DFT results

- NbIrSi$_{2}$ (niobium iridium silicide) in Pmc2$_{1}$: GGA-PBEsol formation energy -0.47 eV per atom